chlorine-doped γ-InSe, R3m, with Cl substituting for 2% of the Se atoms (3.4×10²⁰ /cm³), bulk layered crystal, periodic array of neutral dopants, site beside 3 In (in its layer's upper half, along z), at the undoped r2SCAN+rVV10 lattice, site symmetry 3m; r²SCAN+rVV10 (remark: not checked against measurements); mean nearest-neighbor distance of Cl 2.716 Å; displacement of Cl from the lattice site 0.23 Å; mean nearest-neighbor distance of the replaced atom in the undoped host 2.645 Å